Simulation summary

## TiV₄W (F4̄3m)
HSEsol results
computed band gap: 0.00 eV

## ZnCd₂Al₂S₆ (P1), on the lattice of ZnCd2Al2Se6
DFT (r2SCAN) results
softest optical mode frequency at q = 0 (negative if unstable): 52.11 cm-1
relative permittivity εr (electronic contribution, averaged over directions): 4.650
isotropically averaged refractive index n(λ → ∞): 2.156

## Cs₂PbCl₃I (I4mm)
DFT (r2SCAN) results
ΔEf: -1.82 eV/atom

## Sc3GaN4 (I4/mmm), at 2.5 GPa
DFT-PBEsol results
remark: without LO-TO splitting
highest phonon wavenumber at q = 0 (without LO–TO splitting): 566 cm-1

## chalcopyrite BeSiP₂
DD-PBE0+SOC results
computed band gap: 1.78 eV

## Ca2Pd2Cu (Immm)
r²SCAN+rVV10 results
remark: doubtful: it includes the strain energy of another functional's geometry
ΔEf: -0.55 eV/atom

## Sn₃S₄Se₂ (C2/m)
rVV10 results
ΔEf: -0.42 eV/atom

## calcium metaplumbate (CaPbO₃) (C2/m)
DFT (r2SCAN) results
softest optical mode frequency at q = 0 (negative if unstable): 81.04 cm-1
relative permittivity εr (electronic contribution, averaged over directions): 4.614
isotropically averaged refractive index n(λ → ∞): 2.148

## AgNbO3 (P4mm)
hybrid DFT (HSE06) results
computed band gap: 2.83 eV
measured: AgNbO3 (perovskite): band gap = 2.8 eV

## KAgZrF₆ (P312), at 5 GPa
hybrid DFT (HSE06) results
computed direct band gap: 5.360 eV

## Sc₄N₂O₃ (C2/m)
DFT-PBEsol results
remark: doubtful
mh* (harmonic average over directions): 2.632 m_0

## AuSnBi (F4̄3m)
DFT (r2SCAN) results
cell volume per atom: 27.2 Å3/atom

## Ca2GaIO6 (R3)
hybrid DFT (HSE06) results
ΔEf: -1.78 eV/atom

## ZrMo5Ge2 (P-4m2)
MACE-MPA-0 (machine-learned potential) results
cell volume per atom: 16.1 Å3/atom

## NbPt2 (Immm)
PET-MAD-S 1.6 (machine-learned potential) results
softest optical mode frequency at q = 0 (negative if unstable): 98.56 cm-1

## PbCr₂O₆ (P3̄1m)
DFT (LDA) results
net spin moment: 0.23 Bohr magnetons per atom

## HfSn₃S₆Se₂ (R3̄m)
GW (G₀W₀@r²SCAN) results
computed direct band gap: 1.584 eV

## Pb3SnO6 (R-3)
DFT (LDA) results
incompressibility: 111 GPa

## CuAl3As2Te2 (P-4m2)
DFT-PBEsol results
remark: without LO-TO splitting
highest phonon wavenumber at q = 0 (without LO–TO splitting): 370 cm-1

## MgGa₂Se₂Te₂ (P1)
DD-RSH-CAM results
computed direct band gap: 2.695 eV

## Ca₂CdCuGa₆ (C222)
DFT (LDA) results
DOS near EF (about ±0.4 eV): 0.293 states/eV per atom

## Ba₂Cd₄P₂SbAs (I4mm), on the lattice of Ba2Ca4P2SbAs
DFT-PBEsol results
DOS near EF (about ±0.2 eV): 0.364 states/eV per atom

## ScAl₂B₂N₅ (Imm2)
DFT-PBEsol results
mh* (harmonic average over directions): 1.786 m_0
G_VRH: 81.63 GPa
E_Hill: 218.7 GPa
νH: 0.339
polycrystalline P-wave velocity: 9.796 km/s

## C₄Te₆ (P2₁/c)
rVV10 results
remark: doubtful
unit cell dimension a: 6.884 angstrom
cell parameter along the b axis: 7.237 angstrom
angle between the a and c axes of the conventional cell: 104.2 degrees

## InGaSe₂I₂ (Cm), +0.75% biaxial strain in the (010) plane
PET-OMat-S+D3(BJ) (machine-learned potential) results
cell volume per atom: 32.9 Å3/atom

## methane (CH₄) (I4̄3m), at 1.5 GPa
vdW-DF3-opt2 results
remark: without LO-TO splitting
highest phonon wavenumber at q = 0 (without LO–TO splitting): 3099 cm-1

## Y₄C₃ (I4̄3d)
DFT (r2SCAN) results
crystal density: 5.322 g/cm3
mean nearest-neighbour distance: 2.433 angstrom
unit cell dimension a: 7.877 angstrom
average distance from the Y site to its 3 nearest neighbors: 2.433 angstrom

## V₄InZnC₂ (P6̄m2)
r²SCAN+D3(BJ)-ATM results
DOS near EF (about ±0.2 eV): 0.491 states/eV per atom

## NaRuF6 (R-3), +1% biaxial strain in the (0001) plane, other dimensions held
DFT-PBEsol results
remark: doubtful: it relaxed to a cell whose proportions differ from the given one's by over 8%
computed band gap: 1.22 eV

## Zr3NiAuCuAl3 (P-6)
DFT-PBEsol results
ΔEf: -0.62 eV/atom

## TiW₂RuN₄ (P3̄m1)
SevenNet-0 (machine-learned potential) results
softest optical mode frequency at q = 0 (negative if unstable): -91.08 cm-1

## NbPt₂Al (P4/mmm)
DFT (LDA) results
cell volume per atom: 14.8 Å3/atom